Calculated properties

W(CO)4·OC4H8 → W(CO)4 + OC4H8 (gas phase) (thf: tetrahydrofuran) was studied in B2GP-PLYP-D3(BJ)//ωB97X-D3(BJ) (remark: not checked against measurements), where its bond strength (BDE, 0 K) equals 1.73 eV.
Within B2GP-PLYP-D3(BJ)//ωB97X-D3(BJ), the gas-phase dissociation Hf(OMe)4(SMe2) → Hf(OMe)3(SMe2) + OCH3 (remark: not checked against measurements) is found to have a bond strength (BDE, 0 K) of 5.19 eV.
Within r2SCAN-D4//ωB97X-D3(BJ), the gas-phase dissociation Cu(nacnac)(OH2) → Cu(OH2) + nacnac (nacnac: N,N'-dimethyl-2,4-pentanediiminato) (remark: not checked against measurements) is found to have a bond strength (BDE, 0 K) of 3.71 eV.
Within r2SCAN-D4//ωB97X-D3(BJ), the gas-phase dissociation VCl3(OSiMe3) → VCl3 + OSiMe3 (remark: not checked against measurements) is found to have a bond strength (BDE, 0 K) of 4.23 eV.
the gas-phase dissociation SbMe2(NEt2) → SbMe2 + NEt2 was studied in PBE0-D3(BJ)//ωB97X-D3(BJ) (remark: not checked against measurements), where its bond strength (BDE, 0 K) equals 2.07 eV.
the gas-phase dissociation Ti(tBu)(OMe)3 → Ti(tBu)(OMe)2 + OCH3 was studied in r2SCAN-D4//ωB97X-D3(BJ) (remark: not checked against measurements), where its bond strength (BDE, 0 K) equals 4.47 eV.
Within CCSD(T)//ωB97X-D3(BJ), the gas-phase dissociation Ge(OH)(OtBu) → Ge(OtBu) + OH (remark: not checked against measurements) is found to have a bond strength (BDE, 0 K) of 4.55 eV.
Cl atom loss from gaseous TaCl4(NiPr2) to form TaCl3(NiPr2) was studied in PBE0-D3(BJ)//ωB97X-D3(BJ) (remark: not checked against measurements), where its bond strength (BDE, 0 K) equals 3.66 eV.
the gas-phase dissociation CoF(iPr-amd) → Co(iPr-amd) + F (iPr-amd: N,N'-diisopropylacetamidinato) was studied in PBE0-D3(BJ)//ωB97X-D3(BJ) (remark: not checked against measurements), where its bond strength (BDE, 0 K) equals 5.58 eV.
Within PBE0-D3(BJ)//ωB97X-D3(BJ), the gas-phase dissociation TeMe(OSiMe3) → TeMe + OSiMe3 (remark: not checked against measurements) is found to have a bond strength (BDE, 0 K) of 2.65 eV.
the gas-phase dissociation CoCp(CO)(CNMe) → Co(CO)(CNMe) + Cp (CNMe: methyl isocyanide) was studied in PBE0-D3(BJ)//ωB97X-D3(BJ) (remark: not checked against measurements), where its bond strength (BDE, 0 K) equals 3.17 eV.
the loss of NiPr2 from AlH(NiPr2) to give AlH in the gas phase was studied in CCSD(T)//ωB97X-D3(BJ) (remark: not checked against measurements), where its bond strength (BDE, 0 K) equals 2.43 eV.
Within ωB97M-V//ωB97X-D3(BJ), the gas-phase dissociation Ti(OMe)4(NHMe2) → Ti(OMe)3(NHMe2) + OCH3 (remark: not checked against measurements) is found to have a bond strength (BDE, 0 K) of 3.69 eV.
the gas-phase dissociation NbF5(SMe2) → NbF5 + Me2S was studied in B2GP-PLYP-D3(BJ)//ωB97X-D3(BJ) (remark: not checked against measurements), where its bond strength (BDE, 0 K) equals 0.98 eV.
the gas-phase dissociation Hf(OMe)4(PMe3) → Hf(OMe)3(PMe3) + OCH3 was studied in ωB97M-V//ωB97X-D3(BJ) (remark: not checked against measurements), where its bond strength (BDE, 0 K) equals 5.04 eV.
the gas-phase dissociation Co(iPr-amd)2 → Co(iPr-amd) + iPr-amd (iPr-amd: N,N'-diisopropylacetamidinato) was studied in ωB97M-V//ωB97X-D3(BJ) (remark: not checked against measurements), where its bond strength (BDE, 0 K) equals 4.26 eV.